- Si(100)-(2×1):H (one H on each dimer atom) with 0.8 H per nm² replaced by F, in-plane supercell area: 1.18 nm2: r2SCAN+rVV10 (remark: from a provisional projection) avg. ICOHP (Si–Si back bonds, intact), before modification, surface Si binding 1 added F -5.35 eV, ⟨ICOHP⟩ of intact Si–Si backbonds, after modification, surface Si with 1 added F -5.48 eV